Simulation summary

## Hf₂N₂Se (P6₃/mmc)
PET-OMat-S (machine-learned potential) results
formation energy: -1.73 eV atom⁻¹

## intermetallic Co₃Ni (Pm3̄m), (111) surface plane, 10.0 Å thick layer
LDA results
work function: 5.14 eV

## intermetallic IrCo₅Ni₄ (P3m1), Pd_{Ni} (site 2 of 4), doped with 25% palladium
BEEF-vdW results
near-Fermi-level density of states (DOS, window half-width ≈ 0.4 eV): 1.183 states/eV per atom
spin polarisation near the Fermi level: -54.52 %
cell spin magnetic moment: 11.19 μ_B
maximum local spin moment: 1.875 μ_B

## ordered Ta₀.₅Nb₀.₅N (P3̄m1)
rMS-RPBEl results
remark: doubtful: it includes the strain energy of another functional's geometry
formation energy: -0.82 eV atom⁻¹

## Ba2SrCa (F-43m), neutral Ba-on-Sr antisite, 32-atom cell
HSEsol results
near-Fermi-level density of states (DOS, window half-width ≈ 0.4 eV): 1.223 states/eV per atom

## intermetallic HfPtCuIn (F4̄3m)
HSE06 results
remark: doubtful: it includes the strain energy of another functional's geometry
formation energy: -0.70 eV atom⁻¹

## Sn₂S₃ (tin sesquisulfide), P_{S} (2-fold site) in a sheet, 1-in-18 replacement
PBEsol results
energy of substitution: 1.62 eV

## intermetallic MgRuNiGa (F4̄3m), Ni_{Ga}⁰, 32-atom supercell, elemental reference states
LDA results
remark: doubtful: it includes the strain energy of another functional's geometry
formation energy: 2.02 eV